Calculated properties

Calculations on CrGaB2O6 (space group R-3) (+0.75% uniaxial strain along [0001]) with HSE06 yield a maximum site-projected spin moment of 2.882 μ_B.
With r²SCAN, we obtain for Ta7In (space group No. 65) a V/N of 18 Å³ per atom.